Compound & Symmetry & Case & Method & Remark & Result & observed \\
\hline
La2SiO5 & P21/c & - & HSE06 hybrid DFT & - & ε$_{s}$ 14 & - \\
V$_{2}$Re & I4/mmm & - & r2SCAN meta-GGA & - & E$_{form}$ -0.4 eV/atom & - \\
Y$_{3}$ZrN$_{4}$ & Cmmm & - & r2SCAN+rVV10 & - & mass per unit volume 6.25 g/cm^3; energy relative to competing phases 6 meV per atom; cohesive energy per atom 6.82 eV/atom; D(E$_{F}$) 0.15 per eV per atom & - \\
La$_{4}$CuSb$_{4}$ & P$\bar{4}$3m & - & r2SCAN meta-GGA & - & volume per atom 32 A^3/atom & - \\
LiCaLaWO$_{6}$ & Pc & - & r2SCAN meta-GGA & - & mass per unit volume 6.36 g/cm^3; energy relative to competing phases 13 meV per atom; cohesive energy per atom 6.26 eV/atom & - \\
ScFe2Si2 & I4/mmm & (105) surface & r2SCAN meta-GGA & - & surface energy σ 1.9 J m⁻² & - \\
In$_{2}$Se$_{3}$ & Cm & no spin & r2SCAN+rVV10 & - & mass per unit volume 5.61 g/cm^3; cohesive energy per atom 3.32 eV/atom & In2Se3 (hexagonal): density 5.8 g/cm³ (298 K); In2Se3 (phase not stated): cohesive energy 3.05 eV per atom (heats of formation) \\
Mn$_{9}$Fe$_{11}$Ge$_{12}$ & Amm2 & - & r2SCAN meta-GGA & - & net magnetization 1.7 μB/atom & - \\
InSiAsO6 & P-31c & - & r2SCAN meta-GGA & - & mass per unit volume 5.81 g/cm^3; energy relative to competing phases 21 meV per atom; cohesive energy per atom 5.05 eV/atom & - \\
Co2O3 & R-3c & - & r2SCAN meta-GGA & - & shear modulus 170 GPa; Young's modulus (Y) 424 GPa & - \\
ordered Sc$_{2}$Se$_{0.5}$S$_{2.5}$ & C2/m & - & r2SCAN meta-GGA & - & E$_{form}$ -2.1 eV/atom & - \\
Rb$_{2}$PtTe$_{2}$ & Immm & (130)-oriented surface & r2SCAN+rVV10 & - & surface energy σ 0.4 J m⁻² & - \\
LaBiAl$_{2}$O$_{6}$ & R3 & - & HSE06 hybrid DFT & - & calculated min. direct gap 4.72 eV & - \\
Ba$_{7}$BiCu$_{4}$Ir$_{4}$O$_{24}$ & P$\bar{4}$ & - & r2SCAN+U & - & bulk elastic modulus 113 GPa & - \\
K$_{2}$Ge$_{2}$SiO$_{7}$ & P$\bar{4}$2$_{1}$m & - & r2SCAN+rVV10 & - & calculated bandgap energy 4.0 eV & - \\
Zr$_{23}$Sn$_{8}$RuO$_{64}$ & P$\bar{4}$2m & - & HSE06 hybrid DFT & - & calculated bandgap energy 3.5 eV & - \\
Sc$_{5}$Re$_{2}$O$_{12}$ & C2/m & - & r2SCAN meta-GGA & - & E$_{form}$ -3.1 eV/atom & - \\
AlTi$_{2}$Nb$_{26}$S$_{48}$ & P$\bar{3}$1m & - & r2SCAN meta-GGA & - & E$_{form}$ -1.3 eV/atom & - \\
Ca16BiSi7O31F & Cm & - & PBE0 & - & volume per atom 14 A^3/atom & - \\
MgZrTa$_{2}$O$_{8}$ & C2/c & - & r2SCAN meta-GGA & without LO-TO splitting & highest Γ-point phonon frequency 848 cm^-1 & - \\
kyanite (Al$_{2}$SiO$_{5}$) & - & - & TASK & - & calculated min. direct gap minus E$_{g}$ (TASK mGGA) 0.11 eV & - \\
LiAl$_{5}$Sb$_{4}$Te$_{2}$ & C2 & - & the study of doping limits (r2SCAN+rVV10, against HSE06's band edges) & - & E$_{pin}$(p-type) − E$_{VBM}$ 0.57 eV; n-type doping limit below the conduction band minimum 0.59 eV; lower of the two doping limits, each measured into the gap from its band edge 0.57 eV & - \\
1T-RhTe2 & P-3m1 & - & r2SCAN+rVV10 & - & net magnetization 0.0 μB/atom & - \\
NiMn2TiO6 & R-3 & - & r2SCAN+U & - & mass per unit volume 5.10 g/cm^3; energy relative to competing phases 25 meV per atom & - \\
W$_{2}$C & P$\bar{3}$1m & (10$\bar{1}$1)-oriented surface & r2SCAN meta-GGA & - & surface energy σ 2.9 J m⁻² & - \\
Hf$_{6}$Ga$_{3}$Ge$_{6}$SiTe$_{2}$ & Imm2 & - & r2SCAN+rVV10 & - & shear modulus 58 GPa; Young's modulus (Y) 138 GPa & - \\
Zr$_{4}$MnBi$_{2}$ & I4/mcm & neutral zirconium-site vacancy & r2SCAN meta-GGA & - & total magnetic moment change ΔM upon vacancy formation 1.75 μB & - \\
Rb$_{2}$SiO$_{3}$ & Cmcm & - & r2SCAN meta-GGA & - & net magnetization 0.0 μB/atom & - \\
Ag2Hg4Ni3F30 & P-1 & - & r2SCAN+rVV10 & - & mass per unit volume 5.94 g/cm^3; energy relative to competing phases 8 meV per atom; cohesive energy per atom 2.74 eV/atom & - \\
K$_{5}$Tl$_{3}$O & Immm & (100)-oriented surface & r2SCAN meta-GGA & on (100), N next to K, H to K and O & energy barrier for NH$_{3}$ dissociation from the molecularly adsorbed state (r²SCAN) 0.16 eV; r2SCAN transition-state energy for NH$_{3}$ dissociation -0.32 eV & - \\
Be$_{6}$PbGe$_{5}$P$_{12}$ & C2 & - & r2SCAN meta-GGA & - & E$_{form}$ -0.3 eV/atom & - \\
K5SbSe4 & Cmc21 & - & HSE06+D3 & - & calculated min. direct gap 1.94 eV; calculated energy gap including spin-orbit interaction 1.88 eV; mass per unit volume 3.21 g/cm^3; energy relative to competing phases 86 meV per atom & - \\